HSE06 hybrid DFT gives ordered In0.75Al0.25As0.5Sb0.5 (Cmm2) (+1% strain applied along the [010] axis) a longest As bond length in the first coordination shell of 2.684 Å and a mean transverse strain ε_trans of -0.264 %.